Calculated properties

According to r2SCAN meta-GGA, Ag substituting for Hg in CsCl-type LiHg (space group Pm-3m) (1 in 16) (remark: doubtful) has an energy of substitution of 0.35 eV. According to PBE+D3(BJ), F(O) in disilicon dinitride oxide (space group Cmc21) (substituted fraction x = 1/6) (remark: doubtful: it includes the strain energy of another functional's geometry) has an energy of substitution of 3.78 eV. According to r2SCAN meta-GGA, Hg substituting for Au in PtAu (space group P-6m2) (1 in 18) has an energy of substitution of -0.10 eV. At the DFT (PBEsol) level, Ge(Si) (site 2 of 4) in TiPt3Si4 (space group Pm) (substituted fraction x = 1/16) (remark: doubtful: it includes the strain energy of another functional's geometry) shows an energy of substitution of 0.32 eV. At the DFT (PBE) level, In(Mg) in ordered Mg0.5Zn0.5O (space group R-3m) (-1.6% biaxial strain in the (0001) plane (cubic {111}), 1 in 7 substituted) shows an energy of substitution of 5.01 eV. According to DFT (PBE), C(Ge) (site 2 of 2) in GeSi6 (space group Cm) (substituted fraction x = 1/6) (remark: doubtful: it relaxed to a cell whose proportions differ from the given one's by over 8%) has an energy of substitution of 1.07 eV. At the DFT-LDA level, vanadium replacing Mo (next to 3 Se and 3 Te) in ordered MoSe1.5Te0.5 (space group P3m1) (substituted fraction x = 1/8) (remark: doubtful: it includes the strain energy of another functional's geometry) shows an energy of substitution of -0.01 eV. According to DFT (PBEsol), Bi(Te) in Sn3Se2Te (space group P-3m1) (substituted fraction x = 1/4) has an energy of substitution of 1.01 eV. At the r2SCAN+D3(BJ) level, As(Se) in ordered SnS1.5Se0.5 (space group P3m1) (substituted fraction x = 1/4) (remark: doubtful: it includes the strain energy of another functional's geometry) shows an energy of substitution of 1.79 eV. According to PET-MAD-S 1.6 (machine-learned potential), Cu(Mg) in MgHf2N3I (space group P4/mmm) (substituted fraction x = 1/4) has an energy of substitution of 2.82 eV. According to r2SCAN meta-GGA, I(Te) in WVSe2Te2 (space group P-6m2) (substituted fraction x = 1/8) (remark: doubtful: it includes the strain energy of another functional's geometry) has an energy of substitution of 0.09 eV. At the r2SCAN meta-GGA level, Hf(La) in lanthanum hexaboride (space group Pm-3m) (substituted fraction x = 1/4) shows an energy of substitution of 4.40 eV. At the DFT (PBEsol) level, Te(Sb) in CaZn2Sb2 (space group P-3m1) (substituted fraction x = 1/12) shows an energy of substitution of -0.13 eV. At the r2SCAN meta-GGA level, Bi(Se) in Pb3S2Se (space group P-3m1) (substituted fraction x = 1/4) (remark: doubtful: it includes the strain energy of another functional's geometry) shows an energy of substitution of 2.53 eV. At the DFT (PBE) level, Si substituting for Ga (site 2 of 2) in GaAl2As3 (space group P3m1) (1 in 8) shows an energy of substitution of 1.29 eV. According to r2SCAN meta-GGA, Ge(Ga) in In2GaSb3 (space group Cm) (substituted fraction x = 1/5) (remark: doubtful) has an energy of substitution of 0.94 eV. According to PBE+D3(BJ), P substituting for Se (site 2 of 4) in WSSe (space group P3m1) (1 in 12) has an energy of substitution of 1.24 eV. At the DFT (PBEsol) level, Si(C) (site 3 of 3) in Hf2Ti4C3N3 (space group P1) (substituted fraction x = 1/6) shows an energy of substitution of 3.29 eV. At the SevenNet-l3i5 (machine-learned potential) level, Se(Te) (next to 3 Mo) in ordered W0.5Mo0.5Te2 (space group P-6m2) (substituted fraction x = 1/16) (remark: doubtful: it includes the strain energy of another functional's geometry) shows an energy of substitution of -0.44 eV. According to SevenNet-0 (machine-learned potential), Nb(Zr) in C15 ZrV2 (space group Fd-3m) (substituted fraction x = 1/8) has an energy of substitution of -0.25 eV. At the WC level, Se(C) in Hf4C3N (space group Pm-3m) (substituted fraction x = 1/12) (remark: doubtful: it includes the strain energy of another functional's geometry) shows an energy of substitution of 2.12 eV. At the r2SCAN meta-GGA level, Cl(S) in a sheet of TiSnSSe3 (substituted fraction x = 1/6) (remark: doubtful: it includes the strain energy of another functional's geometry) shows an energy of substitution of -1.62 eV. According to optB88-vdW, Nb substituting for Ta in TaWSe4 (space group P-6m2) (1 in 4) has an energy of substitution of -0.14 eV. According to r2SCAN meta-GGA, Sb(Se) in vanadium(IV) selenide (space group P-3m1) (+1.5% biaxial strain in the (0001) plane, 1/16 doping) (remark: doubtful: it includes the strain energy of another functional's geometry) has an energy of substitution of 1.54 eV. At the DFT-LDA level, Sc substituting for V in MoVS4 (space group P-6m2) (1 in 4) (remark: doubtful: it includes the strain energy of another functional's geometry) shows an energy of substitution of -0.07 eV. At the DFT-LDA level, Bi(W) in ordered W0.5Mo0.5Se2 (space group P-6m2) (+2.4% biaxial strain in the (0001) plane, 1/4 doping) (remark: doubtful: it includes the strain energy of another functional's geometry) shows an energy of substitution of 4.47 eV. According to r2SCAN+rVV10, N(S) (site 1 of 7) in ordered W0.5Mo0.5S1.75Te0.25 (space group P3m1) (substituted fraction x = 1/21) has an energy of substitution of 2.00 eV. According to SevenNet-l3i5 (machine-learned potential), Pb(Al) in A15 V3Al (substituted fraction x = 1/8) has an energy of substitution of 1.03 eV. At the r2SCAN meta-GGA level, Cu(Ca) in B1 calcium monoselenide (substituted fraction x = 1/16) shows an energy of substitution of 5.89 eV. According to DFT-LDA, Te(Cl) in thallium monochloride (space group Cmcm) (substituted fraction x = 1/12) (remark: doubtful: it includes the strain energy of another functional's geometry) has an energy of substitution of 2.92 eV. At the MACE-MPA-0 (machine-learned potential) level, P substituting for S (site 4 of 4) in HfTiS4 (space group Pc) (1 in 16) shows an energy of substitution of 1.53 eV. At the r2SCAN meta-GGA level, B(C) in HfWCGe (space group R3m) (substituted fraction x = 1/7) shows an energy of substitution of 0.07 eV.